Simulation summary

When PdCs2H4 in P4_2/mnm is calculated with DFT-r2SCAN, the total magnetic moment per atom is 0.0 Bohr magnetons per atom.

When Bi3Sr3K4Se10 in C2/m is calculated with the learned potential PET-MAD, at its own relaxed structure and not DFT's, the volume after relaxation with a machine-learning potential only is 31.13 Å^3/atom, the E_form (relaxed and evaluated with an ML potential) is -1.354 eV/atom and the ML-potential energy above competing phases at the potential's own optimised structure is 39 meV per atom.

We ran DFT-HSE06 on MoCuTe2Cl in P-3m1 and found that its computed electronic band gap is 1.2 eV.

We ran r²SCAN+rVV10 on AuPSe4 in P42/mcm and found that its O2 uptake by weight in the first reaction step is 7.4 %.